DFT results

## the reaction CCHCHCHCCC* + O* → CCCHCHCCC* + OH* on Mo(110)
r²SCAN+rVV10//rev-vdW-DF2 results
remark: not checked against measurements
reaction energy (each species adsorbed separately): 0.54 eV